Computed values

formula & space group & system & theory & remark & excess energy over the bulk crystal (0 K) [eV/atom] & excess energy per nominal surface area (0 K) [J/m²] \\
\hline
dinickel silicide & Pnma & free-standing [010] nanowire (d = 0.81 nm), 18 atoms per unit cell, composition Ni$_{12}$Si$_{6}$ & RPBE on rescaled r²SCAN geometries & not checked against measurements; partly reconstructed from the ideal cut & 0.622 & 1.83 \\
Pd$_{2}$Al$_{3}$ & P$\bar{3}$m1 & freestanding 0.84-nm-thick (11$\bar{2}$0)-oriented thin film, 4-atomic-layer-thick film & RPBE on rescaled r²SCAN geometries & not checked against measurements & 0.286 & 1.18 \\
ScAl & Pm-3m & free-standing 1.52 nm diameter [100] nanowire, 32 atoms per repeat, as Al16Sc16 & PBEsol on rescaled r²SCAN geometries & not checked against measurements & 0.510 & 1.65 \\